At the hybrid DFT (HSE06) level, a Si dangling bond (backed by three Si) near the interface of HfSiO4 on Si(001) (0.6 Å into the Si from interface 2, the lower (001) face of Si against HfSiO4, Fermi level at the VBM of Si, against H2 molecules) (remark: one site in one model; not checked against measurements) shows a formation energy from the H-passivated site (charge +1) of 1.10 eV, a formation energy from the H-passivated site (charge 0) of 1.19 eV and a formation energy from the H-passivated site (charge -1) of 2.04 eV.
According to r²SCAN+rVV10, one Ne atom in amorphous hydrogenated silicon carbonitride (a-SiCN:H) containing 39 at.% hydrogen (Si36N22C28H54 model) (at one cell's bottleneck, centred 1.96 Å from the nearest atom of the undisturbed glass, closest contact Ne to H 2.19 Å, at the transition state) (remark: the glass is a bond-switching model) has a harmonic wavenumber of the guest with the glass held still (highest mode) of 180 cm-1 and a harmonic wavenumber of the guest with the glass held still (2nd highest mode) of 120 cm-1.
At the PBEsol + Boltzmann transport with a constant mean free path level, Li2PtIn [No. 216] (r2SCAN structure) (remark: not checked against measurements) shows a transverse orbital magnetoresistance Δρ/ρ (averaged over three axes, with field times mean free path at 100 T nm) of 0.36 %, a transverse orbital magnetoresistance Δρ/ρ (averaged over three axes, with field times mean free path at 1000 T nm) of 17 %, a longitudinal orbital magnetoresistance Δρ/ρ (averaged over three axes, with field times mean free path at 100 T nm) of 0.20 % and a longitudinal orbital magnetoresistance Δρ/ρ (averaged over three axes, with field times mean free path at 1000 T nm) of 6.9 %.
At the r²SCAN on r²SCAN+rVV10 geometries level, an N atom (in C6H18HfN3; bonded to 2 C and Hf) of the adsorbed product of the step Hf(NMe2)4 → Hf(NMe2)3* + NMe2* on bare monoclinic-phase HfO2 (-111) substrate (coverage 0.76 per nm²) (remark: the product may have lower forms) shows a Bader charge of N (ground state) of -1.30 e, a Bader charge of N (with the core hole, counting its charge) of -1.20 e and an adsorbate's gain of Bader electrons with the core hole (which overstates the charge transfer) of 0.23.
According to r²SCAN+rVV10//rev-vdW-DF2, solid Ce(C5HMe4)3 (C5HMe4 has SMILES Cc1c(C)c(C)[cH-]c1C) (molecular crystal, space group R-3, 2 formula units per primitive cell) (remark: the same calculation in rev-vdW-DF2 missed its lab check on differences between like compounds; melting and decomposition are ignored) has a log10 of the vapor pressure in Pa (25 °C) of -10.0, a log10 of the vapor pressure in Pa (200 °C) of 0.1, a log10 of the vapor pressure in Pa (250 °C) of 1.7, a log10 of the vapor pressure in Pa (300 °C) of 3.0 and a sublimation temperature at a vapor pressure of 1 Torr of 538 K.
At the DFT (r2SCAN) level, layered-hexagonal AlN with zero layer buckling imposed (stress-free) (remark: not checked against measurements) shows an energy relative to the wurtzite phase of 227.4 meV per formula unit.
According to PBE0-D3(BJ) on r²SCAN+rVV10 geometries, the reaction Si-F + H2O → Si-OH + HF of one molecule with one Si-F bond in fluorosilicate glass (SiOF) with 7 atomic percent fluorine (model composition Si36F8O68) (at one 1.58 Å bond picked as typical, with the attacked Si bonded to F at 1.58, O at 1.60, O at 1.62 and O at 1.62 Å, and the leaving F to 1 Si) (remark: the same calculation in r2SCAN+rVV10 missed its lab check on reaction energies; the glass is a bond-switching model) has a reaction energy (from the free gas and the empty glass, with the by-product removed to the gas, negative if favourable) of 0.31 eV.
According to DD-RSH-CAM, Ga on the As site (Ga_As) in monoclinic arsenic triselenide (on the 4e site with 3 Se neighbours at a mean 2.42 Å) has a distance from the Ga atom to its nearest neighbour, Se (charge 0) of 2.40 Å, a displacement of the Ga atom from the lattice site (charge 0) of 0.54 Å, a distance from the Ga atom to its nearest neighbour, Se (charge -2) of 2.61 Å and a displacement of the Ga atom from the lattice site (charge -2) of 0.28 Å.
At the transition-state theory on optB88-vdW//r²SCAN+rVV10 level, tetrakis(dimethylamido)molybdenum adsorbed on a full inhibitor layer of (dimethylamino)trimethylsilane (bound by SiMe3(NMe2) + H* → SiC3H9* + C2H7N; 2.8 per nm²) on amorphous SiO2 with 4.1×10¹⁴ OH/cm² (1.45 nm² cell) (remark: not checked against measurements; one patch of a glass that a learned potential made; the slab has a lower form; with estimated vibrations) shows a log10 of the rate constant of molecular desorption in s⁻¹ (150 °C) of 10.8 and a log10 of the rate constant of molecular desorption in s⁻¹ (250 °C) of 12.3.
At the DFT-PBEsol level, ε-Au3In (r2SCAN structure, axes a < c < b) shows a ballistic conductance per area (across the (111) plane) of 0.800 ×10¹⁵ S/m².
At the PW6B95-D3(BJ)//ωB97X-D3(BJ) (ωB97X-V for some structures) level, an intermediate of the gas-phase ligand exchange MoOF4 + Al(CH3)3 → MoO(CH3)F3 + Al(CH3)2F (singlet, with both the old and the new bonds) (remark: not checked against measurements) shows an enthalpy at 298 K relative to the separated reactants of -71.4 kJ/mol.
At the PBE0-D3(BJ) level, gaseous Mn(nacnac)2 (nacnac: N,N'-dimethyl-2,4-pentanediiminato) shows an energy of the quartet relative to the sextet of 81.9 kJ/mol.
At the DFT (r2SCAN) level, an O atom (bonded to 1 In and 2 Ga; 3.15 Å from the defect) at an O vacancy holding two H (charge +2; as one H on metal and a hydroxyl; the missing O was bonded to 1 In, 1 Ga and 1 Zn; nearest metals Ga at 1.8 Å, In at 2.1 Å, Zn at 2.6 Å, Ga at 3.1 Å and Zn at 3.8 Å) in low-density a-InGaZnO4 (ρ = 4.75 g/cm³) (remark: not checked against measurements; a learned potential made the glass; without the cell's charged background, about 0.2 eV higher per unit of positive charge; with the core hole its sign may differ) shows an initial-state O 1s binding-energy shift (relative to its element's mean in the defect-free film) of -0.05 eV and an initial-state O 1s binding-energy shift (relative to the same atom without the defect) of 0.08 eV.
According to DFT (r2SCAN), S substituting for Al at the (112)[1-10] symmetric tilt grain boundary in θ-CuAl2 (substituting for Al 0.9 Å from the boundary plane, one solute atom per 0.83 nm²) (remark: not checked against measurements) has a segregation energy from a substitutional site in bulk CuAl2 (negative if bound) of -0.18 eV.
According to DFT (r2SCAN), an O atom (bonded to 3 In and 1 Ga; 2.80 Å from the defect) at interstitial H (charge -1; as H on metal; nearest metals Zn at 1.7 Å, In at 1.9 Å, In at 3.0 Å, In at 3.3 Å and Ga at 3.4 Å) in a-InGaZnO (In:Ga:Zn = 3:1:1) (remark: such values missed their lab check; a learned potential made the glass; usually not the lowest form at this charge) has a quadrupole coupling C_Q of ¹⁷O of 2.64 MHz and a field-gradient asymmetry η of 0.44.
At the transition-state theory on rev-vdW-DF2//r²SCAN+rVV10 level, the reaction Ta(NtBu)(NMe2)3 → C10H26N4Ta* + H* (by C-H scission; Ta(NtBu)(NMe2)3 = (tert-butylimido)tris(dimethylamido)tantalum) on bare Ru(0001) (1.01 nm² cell, gas at 10 Pa) (remark: this method missed its lab check on sticking probabilities; crowded by its periodic images; with estimated vibrations) shows a log10 of the net rate per site in s⁻¹, ignoring competing reactions (150 °C) of 4.1, a log10 of the net rate per site in s⁻¹, ignoring competing reactions (250 °C) of 4.1, a log10 of the net rate per site in s⁻¹, ignoring competing reactions (350 °C) of 4.0 and a log10 of the net rate per site in s⁻¹, ignoring competing reactions (450 °C) of 4.0.
At the r²SCAN+rVV10 level, SiH4 adsorbed on fluorinated monoclinic ZrO2(-111), with 18.0 F per nm² (coverage 0.75 per nm², intact) (remark: the surface is metastable, as it has a lower form) shows a net Bader charge on the adsorbate of 0.07 e and a vacuum level shift on adsorption of -0.32 eV.
At the ωB97M-V//ωB97X-D3(BJ) level, the gas-phase dissociative electron attachment e⁻ + BMe2Et → BMeEt⁻ + CH3 (remark: not checked against measurements) shows a thermochemical threshold energy at 0 K of 4.31 eV.
At the DFT (r2SCAN) level, interstitial H at the coincidence interface of tetragonal MoSi2(110) with bcc Ta(110) (one solute atom per 1.06 nm², matched at 3:7 surface cells, rotated by 24.7°, Ta strained by 1.4% and -3.1%) (remark: this method missed its lab check; an idealized interface, with no sites tried inside the Ta; the conductor would break within itself first) shows a Rice-Wang change in the work of separation per solute atom (negative if embrittling) (solute on the MoSi2 fracture surface) of 0.10 eV and a change in the work of separation per area (solute on the MoSi2 fracture surface) of 0.02 J/m².
According to r²SCAN on r²SCAN+rVV10 geometries, a C atom (bonded to 2 C and N) of intact adsorbed aniline on bare MgO(100) (coverage 0.71 per nm²) has a Bader charge of C (ground state) of 0.31 e, a Bader charge of C (with the core hole, counting its charge) of -0.83 e and an adsorbate's gain of Bader electrons with the core hole (which overstates the charge transfer) of 0.13.
According to r²SCAN+rVV10, HfCl4 adsorbed on a full inhibitor layer of butanethiol (bound by BuSH → C4H9S* + ½ H2; 6.1 per nm²), less one molecule per cell, on bare Co(0001) (1.47 nm² cell) (remark: not checked against measurements) has a molecular adsorption energy (negative if bound) of -0.44 eV.
According to DFT (r2SCAN), an O atom (bonded to 3 In and 1 Zn; 3.30 Å from the defect) at an O vacancy (charge 0; the missing O was bonded to 2 In and 2 Ga; nearest metals In at 1.9 Å, Ga at 2.2 Å, In at 2.3 Å, Ga at 2.4 Å and In at 2.9 Å) in a-InGaZnO (In:Ga:Zn = 3:2:1) (remark: such values missed their lab check; a learned potential made the glass) has a quadrupole coupling C_Q of ¹⁷O of -2.40 MHz and a field-gradient asymmetry η of 0.15.
At the hybrid DFT (HSE06) level, interstitial H next to interstitial H in 4H-SiC [P63mc] (4H polytype, charge -1, spin 1/2, about C1 symmetry, nucleus: Si with 4 C at 1.89 to 1.90 Å and 1 H at 1.90 Å, 1.9 Å from the atom with the most spin) (remark: this charge is never the stable one; the isotropic part lacks core polarization) shows an isotropic ²⁹Si hyperfine coupling a of -43.1 MHz and an axial ²⁹Si hyperfine coupling b (A∥ = a + 2b) of 1.01 MHz.
At the scalar-relativistic MP2 level, an isolated pair of neutral K atoms (lowest electronic state found, relative to the separate atoms) (remark: not checked against measurements) shows an interaction energy (0.2 Å apart) of 7126.9 eV, an interaction energy (0.25 Å apart) of 4585.5 eV, an interaction energy (0.3 Å apart) of 3089.4 eV, an interaction energy (0.35 Å apart) of 2121.0 eV, an interaction energy (0.4 Å apart) of 1510.1 eV and an interaction energy (0.45 Å apart) of 1112.6 eV.
According to r²SCAN+rVV10, ZrO2 (polar orthorhombic Pca2₁) doped with Sr on 3.12% of the cation sublattice and charge-balanced by vacancies on 1.56% of O sites ((111) film at +3% biaxial strain, one quasi-random Zr31SrO63 cell, uniform polarization reversal with oxygen crossing the cation planes, through Pbcm) has a mean travel of the anions relative to the cations of 0.832 Å and an effective charge of an anion over its travel of -2.01 e.
At the scalar-relativistic CCSD(T) level, an isolated system of one neutral beryllium atom and one neutral germanium atom (lowest electronic state found, spin-unrestricted) (remark: unlike r2SCAN's) shows a net number of unpaired spins (1.1 Å apart) of 0.00 and a net number of unpaired spins (1.2 Å apart) of 0.00.
According to PBEsol on r²SCAN geometries, vanadium on a copper site at a coherent twin boundary (CTB) on (111) in copper [No. 225] (remark: not checked against measurements) has a segregation energy (on the site nearest the fault plane, negative if bound) of 0.038 eV and a segregation energy (on the lowest site near the fault, negative if bound) of -0.006 eV.
At the harmonic transition-state theory on r²SCAN+rVV10//rev-vdW-DF2 level, the reaction HCHO* → HCO* + H* on N/Ti-terminated TiN(100) (remark: the same calculation in rev-vdW-DF2 missed its lab check on barriers) shows a log10 of the forward rate constant in s⁻¹ (200 °C) of -0.2, a log10 of the forward rate constant in s⁻¹ (300 °C) of 2.1, a log10 of the forward rate constant in s⁻¹ (400 °C) of 3.8, a log10 of the backward rate constant in s⁻¹ (300 °C, per site at unit coverages) of 11.0 and a log10 of the reaction probability per collision from the gas (300 °C) of -1.0.
At the r²SCAN-D4//ωB97X-D3(BJ) level, dissociative electron attachment to gas-phase InFBr2 yielding F⁻ and InBr2 (remark: not checked against measurements) shows a thermochemical threshold energy at 0 K of 1.11 eV.
At the DFT (r2SCAN) level, Se on the O site (Se_O) in bixbyite indium oxide (in its lowest form at each charge) (remark: not checked against measurements) shows a transition level above valence band (+2/0) of 0.94 eV, a pressure coefficient of the transition level's height above the valence band (+2/0) of -2 meV/GPa and a pressure coefficient of the transition level's depth below the conduction band (+2/0) of 35 meV/GPa.
According to B2GP-PLYP-D3(BJ)//ωB97X-D3(BJ), the unimolecular decomposition of BCl3(OH2)(g) to BCl2(OH2)(g) and Cl(g) (remark: not checked against measurements) has a bond dissociation energy at 0 K of 4.90 eV.
At the DFT (r2SCAN) level, an O vacancy defect complexed with Si on the Hf site (Vac_O–Si_Hf) in hafnium silicate [No. 141] (charge +2, Cs symmetry) shows a mean distance from Si to 6 O neighbours (for the defect's Si, 96-site cell) of 1.874 Å and a net spin moment of 0 μB.